Calculated properties

crystal & space group & system & theory & remark & E$_{form}$ [eV] \\
\hline
Ga$_{3}$Sc$_{4}$Si & Pmm2 & $\mathrm{V_{Sc}}^{0}$ (next to 3 Ga and 4 Si), 32-atom supercell, referenced to the pure elements & mBEEF & doubtful: it includes the strain energy of another functional's geometry & 3.39 \\